First-principles data

formula; symmetry; theory; density [g/cm³]; energy above competing phases [meV/atom]; cohesive energy [eV/atom]; experimental value
hexagonal GeS₂; P6₂22; r2SCAN+rVV10; 2.60; 318; 3.49; "GeS2 (orthorhombic, Fdd2): density 3.01 g/cm³; GeS2 (phase not stated): cohesive energy 3.63 eV per atom (heats of formation)"